Simulation summary

transition-state theory on rev-vdW-DF2//r²SCAN+rVV10 predicts that bis(cyclopentadienyl)ruthenium adsorbed on a full inhibitor layer of (dimethylamino)trimethylsilane (bound by SiMe3(NMe2) + H* → SiC3H9* + C2H7N; 0.7 per nm²) on methylated amorphous SiO2 with 2.8 Si-CH3/nm² and 1.4 OH/nm² (model of SiOCH) (1.45 nm² cell, gas at 10 Pa) (remark: not checked against measurements; one patch of a glass that a learned potential made; the slab may have a lower form; with estimated vibrations) has a log10 of the equilibrium fractional coverage by the intact molecule at 250 °C, ignoring reactions of -7.8.

r²SCAN ΔSCF on HSE06 geometries gives the mean line of the regular O atoms inside the bixbyite In2O3 in a stack of amorphous Al2O3 on the (001) surface of bixbyite In2O3 (remark: one small model of the interface) a core-level O 1s binding energy (from the valence band maximum of bixbyite In2O3, calibrated to one measured line) of 527.84 eV.

a collision-limit estimate on r²SCAN-D4//PBE0-D3(BJ) with Lindemann falloff gives the gas-phase reaction Al(CH3CH(CH2)CH3)2(N(CH3)2) → Al(CH3CH(CH2)CH3)2 + N(CH3)2 (remark: not checked against measurements) a log10 of the upper-bound rate coefficient in s⁻¹ (300 °C, 100 Pa N2 buffer gas) of -13.6.

DD-RSH-CAM predicts that Cd on In's site in ZnInGaO4 [R3m] has a distance between Cd and its nearest neighbor O in the +1 charge state of 2.21 Å, a displacement of Cd from the lattice site in charge state +1 of 0.08 Å, a distance between Cd and its nearest neighbor O in the 0 charge state of 2.22 Å, a displacement of Cd from the lattice site in charge state 0 of 0.13 Å, a distance between Cd and its nearest neighbor O in the -1 charge state of 2.29 Å and a displacement of Cd from the lattice site in charge state -1 of 0.03 Å.

rev-vdW-DF2 with HSE06 band edges predicts that phosphorus at the magnesium position (PMg) in periclase (magnesium oxide) (with the pure elements as reservoirs) (remark: not checked against measurements) has a formation energy for E_F in the middle of the band gap of 5.67 eV and a lowest-formation-energy charge state at midgap of 1 e.

PBEsol predicts that 4-atom Sn nucleus on a Ti(0001) substrate (unreacted with the surface) (remark: the same calculation in r2SCAN+rVV10 missed its lab check; the program warned about an electronic state; the slab's magnetism may be an artefact) has an energy of the heaped or upright form less the flat-lying form of 0.76 eV.

ωB97M-V//ωB97X-D3(BJ) gives the gas-phase dissociative ionization e⁻ + ReO2(OMe) → ReO2⁺ + OCH3 + 2 e⁻ (remark: not checked against measurements; a ground state's spin is unsure) a 0 K thermochemical limit for the reaction of 14.16 eV.

rev-vdW-DF2 gives the elementary step N2H4* → NH2NH* + H* on Ru(0001) precovered with 1.9 cyclopentadienyl groups per nm² (1.59 nm² cell) a N–H distance in the transition state, breaking bond of 1.49 Å, a ν_imag of the transition state (magnitude, slab frozen) of 1092 cm-1, a net QTAIM charge on the adsorbate in the transition state of -0.24 e and a zero-point energy contribution to the forward activation barrier of -0.25 eV.

rev-vdW-DF2 gives the surface reaction Pt(acac)2(ads) → Pt(acac)(ads) + acac(ads) on Pt(111) (acac: acetylacetonate) (remark: this method missed its lab check; DFT didn't follow the whole path; the saddle is mainly another motion than the bond's breaking) a forward activation barrier from the adsorbed reactant of 1.03 eV and a TS energy vs. gas-phase reactant of -1.44 eV.

DD-PBE0 on HSE06 geometries gives indium at the hafnium position (InHf) in monoclinic hafnia (charge 0, spin 1/2, about C1 symmetry, nucleus: In with 7 O at 2.09 to 2.49 Å, part of the defect, 2.49 Å from the atom with the most spin) (remark: a lower, rearranged state exists) a ¹¹⁵In nuclear quadrupole coupling constant of 166 MHz and a net unpaired spin inside the atomic Voronoi polyhedron of 0.001 electrons.

LAK on r²SCAN geometries predicts that a Zn atom (bonded to 3 O; to 4 O without the defect; 2.94 Å from the defect) at interstitial H (charge -1; as a hydroxyl; nearest metals In at 2.6 Å, Zn at 2.6 Å, In at 2.7 Å, In at 2.8 Å and Zn at 2.9 Å) in amorphous In-Ga-Zn-O (In:Ga:Zn = 10:1:1) (remark: such values missed their lab check; a learned potential made the glass; it may ionize in a larger cell; metals trap two of the electrons, and in HSE06 such forms are almost never as stable as charge +1) has a ⁶⁷Zn quadrupolar coupling constant C_Q of 49.6 MHz.

r²SCAN+rVV10 gives a freestanding Hf0.5Zr0.5O2 membrane with (001) faces and 3 cation layers, derived from the tetragonal P42/nmc polymorph (indexed on a 3.6 × 3.6 × 5.2 Å cell, Hf and Zr in alternate planes, bare) (remark: not checked against measurements) a diagonal component of the surface stress tensor along the 5.06 Å cell edge (tension positive) of 1.89 N/m, an in-plane surface stress normal to the 5.06 Å lattice vector (positive = tensile) of 1.94 N/m and a magnitude of the surface shear stress along the 5.06 Å cell edge of 0.02 N/m.

ωB97M-V/C-PCM//B3LYP-D4 gives the aqueous reaction HCl + Zn(OH)(OGa(OH)2(H2O))(H2O)2 → GaCl(OH)2(H2O) + Zn(OH)2(H2O)2 (undissociated molecules at 1 mol/L in pure water, no explicit solvent) (remark: checked against only a few measurements) a Gibbs free energy change for the reaction at 25 °C of 23.5 kJ/mol.

rev-vdW-DF2 gives the reaction CHCHCHCHCC* → CHCCHCHCC* + H* on Mo(110) a C–H distance in the transition state, breaking bond of 1.45 Å, a ν_imag of the transition state (magnitude, slab frozen) of 744 cm-1, a net QTAIM charge on the adsorbate in the transition state of -2.36 e and a zero-point energy contribution to the forward activation barrier of -0.10 eV.

r²SCAN+rVV10 predicts that polar o-ZrO2 with 6.25% of the cations replaced by Cr and 1.56% of the O sites left vacant as compensation (stress-free, one quasi-random Zr30Cr2O63 cell, uniform polarization reversal with oxygen crossing the cation planes, through Pbcm) has a mean anion–cation relative displacement of 0.768 Å and a path-averaged effective charge of an anion of -2.03 e.

PBEsol on rescaled r²SCAN geometries (VASP) predicts that Bi_P at the (111) CTB in boron phosphide [No. 216] (a rotation twin, charge 0, relative to its site in the bulk) (remark: not checked against measurements) has a relative energy of the site with local hexagonal stacking 1.0 Å from the fault midplane on the cation-face side of -0.164 eV and a relative defect energy ΔE at a cubic (k) site 1.6 Å from the fault mid-plane towards the anion-polar face of -0.029 eV.

ωB97X-D3(BJ) predicts that gaseous Ru(EtCp)Et (name: ethyl(ethylcyclopentadienyl)ruthenium) has a ZPE correction of 5.605 eV.

DD-RSH-CAM gives carbon at the germanium position (CGe) in Ge4Se3S [No. 2] (an ordered alloy, on the 2i site with 3 Se neighbours at a mean 2.55 Å) a distance between C and its nearest neighbor Se in the +2 charge state of 1.85 Å, a displacement of C from the lattice site in charge state +2 of 1.25 Å, a distance between C and its nearest neighbor Se in the +1 charge state of 1.90 Å, a displacement of C from the lattice site in charge state +1 of 1.05 Å, a distance between C and its nearest neighbor Se in the 0 charge state of 2.01 Å and a displacement of C from the lattice site in charge state 0 of 0.64 Å.

vdW-DF2 predicts that CHF3 adsorbed on TiN(111), with a full layer of O in the places of the next N (coverage 1.08 per nm², intact) (remark: not checked against measurements; an idealized termination) has an E_ads (negative for stable adsorption) of -0.21 eV.

transition-state theory on HSE06-D3(BJ)//r²SCAN+rVV10 gives the reaction C5H9O2* + H* → tBuCOOH at a full inhibitor layer of pivalic acid (bound by tBuCOOH + OH* → C5H9O2* + H2O; 3.6 per nm²) on amorphous Al2O3 with 7.2 OH/nm² (1.11 nm² cell) (remark: r2SCAN+rVV10 missed its lab check on layers' densities and losses; one patch of a glass that a learned potential made; the loss may only thin the layer; the slab has a lower form) a log₁₀ of the net reaction rate per surface site (s⁻¹) at 150 °C, side reactions ignored of 0.4, a log₁₀ of the net reaction rate per surface site (s⁻¹) at 250 °C, side reactions ignored of 3.9, a log₁₀ of the net reaction rate per surface site (s⁻¹) at 350 °C, side reactions ignored of 5.9 and a log₁₀ of the net reaction rate per surface site (s⁻¹) at 450 °C, side reactions ignored of 7.1.

HSE06 predicts that a gallium-on-nitrogen antisite (GaN) in hexagonal gallium nitride (charge +3, spin 1/2, about Cs symmetry, nucleus: Ga with 3 N at 1.89 Å, 3.38 Å from the atom with the most spin) (remark: this charge is never the stable one; the isotropic part lacks core polarization) has a principal value of A(⁶⁹Ga) closest to zero of 22.3 MHz, a middle principal value of A(⁶⁹Ga) by magnitude of 22.5 MHz and a ⁶⁹Ga principal hyperfine coupling constant (largest in magnitude) of 40.4 MHz.

PBE0-D3(BJ)/SMD//B3LYP-D4 predicts that the breaking of the Ge-O bond in a cluster model of GeO2, GeF3-OGe(OH)3, on reaction with HCl in the aqueous phase (3 further explicit waters, etchant at 1 mol/L, its parts already together, an alternative to the lowest path found, associative path) (remark: this method missed its lab check; rough, as a constrained structure stands in for a saddle) has a Gibbs free energy barrier at 25 °C (largest rise from the reactants or any preceding minimum) of 22.9 kJ/mol.

r²SCAN+rVV10 predicts that a Mo atom (in Cl2MoO; bonded to O and 2 Cl, and to 2 Co of the surface) of the adsorbed product of the step MoO2Cl2 → MoOCl2* + O* on bare Co(0001) (coverage 1.19 per nm²) (remark: the product may have lower forms) has an interatomic distance between bonded Mo and O atoms of 1.80 Å, a minimum bond distance r_min(Mo–Cl) of 2.27 Å, a longest Mo–Cl bond length of 2.35 Å, a shortest Mo–Co bond length to the surface of 2.21 Å, a longest Mo–Co bond length to the surface of 2.73 Å and a perpendicular height above the outermost heavy atom of the adsorbate-free substrate of 2.0 Å.

TASK predicts that interstitial H near the interface of amorphous HfO2 on amorphous InGaZnO4 (0.3 Å into the amorphous HfO2 from interface 1, bonded to 1 O at charge +1, bonded to 1 In + 1 Zn at charge -1) (remark: one site in one model; a metastable level in HSE06; its depth differs with its charge; the same calculation in HSE06 missed its lab check) has an ε(0/-1) − E_VBM, a-InGaZnO4 of 0.25 eV.

PBE0-D3(BJ) gives gaseous GaMe2(SiMe3) a distance from the central Ga to the ligand C atom of 1.972 Å, a distance from the central Ga to the ligand Si atom of 2.415 Å, an IAO partial charge of the central Ga atom of 0.64 e and a q_Bader(Ga), central atom of 0.95 e.

r²SCAN+rVV10 predicts that a shorted FeCAP made of (001)-oriented Pca21 Hf0.5Zr0.5O2 and Ni(110) electrodes (8 cation planes thick, ordered alloy, fcc Ni strained to fit the film, abrupt single-domain model, polarization counted from cubic fluorite) (remark: this method missed its lab check; includes any change in the interface's bonding) has a change in electron barrier height on polarisation reversal (pointing away from the electrode minus towards it) of -0.58 eV, a Δφ_Bn on switching P from pointing toward the electrode to pointing away from it, scaled to the thick-film limit of -0.49 eV and an effective screening length λ_eff of -0.040 Å.

PBEsol on r²SCAN+rVV10 geometries gives a ferroelectric Pca2_1 Hf0.5Zr0.5O2(001) film sandwiched between Ti-terminated TiN(111) electrodes under short-circuit conditions (8 cation planes thick, ordered alloy, rock-salt TiN strained to fit the film, abrupt single-domain model, polarization counted from cubic fluorite, with 1/6 O removed for each outermost cation at its top interface) (remark: not checked against measurements; a band edge is near the Fermi level in r2SCAN+rVV10, so carriers may spill into the film; such voltages were far off in lab checks, mostly with the wrong sign) an internal bias voltage at zero displacement field (top minus bottom electron barrier height) of -0.10 V.

r²SCAN-D4//PBE0-D3(BJ) predicts that the gas-phase reaction Ta(NEtMe)5 + H2S → Ta(NEtMe)4(SH) + HNEtMe (remark: not checked against measurements) has a ΔrH(298 K) of -40.4 kJ/mol.

r2SCAN gives am-Ru46W28N26 (without spin) (remark: not checked against measurements; a learned potential made the glass) a density (ρ) of 13.04 g/cm^3 and a density of states at the Fermi level of 0.58 states/(eV atom).

ωB97M-V//ωB97X-D3(BJ) gives the reaction Ta(CF3)Cl4(g) + e⁻ → Ta(CF3)Cl3⁺(g, rearranged) + Cl⁻(g) + e⁻ (remark: not checked against measurements) a 0 K thermochemical limit for the reaction of 6.84 eV.

RPBE ΔSCF on r²SCAN+rVV10 geometries predicts that a Ti atom (bonded to 4 F) of gaseous titanium tetrafluoride (TiF4) (isolated molecule) (remark: less sure for a transition metal in a compound) has a Ti 2p3/2 binding energy shift relative to Ti bonded to 4 Cl in gas-phase TiCl4 of 2.32 eV.

r²SCAN+rVV10 gives polar o-ZrO2 with 3.12% of the cations replaced by Sr and 1.56% of the O sites left vacant as compensation ((001) film at +2% biaxial strain, one quasi-random Zr31SrO63 cell, single domain, axis 1 the long one and 3 along the polarization as counted from fluorite) a clamped-ion piezoelectric coefficient e33 of 0.57 C/m², an ion-relaxation contribution to e33 of -2.74 C/m² and a clamped-ion elastic modulus C33 of 395 GPa.